DFT results

monoclinic Na<sub>3</sub>LiBe<sub>2</sub>S<sub>4</sub> in Cm, #8 by optB88-vdW (remark: doubtful: it includes the strain energy of another functional's geometry) → ΔH<sub>mix</sub> relative to Na<sub>2</sub>BeS<sub>2</sub> (Ibam) and Li<sub>2</sub>BeS<sub>2</sub> (Ibam) 13.88 meV per atom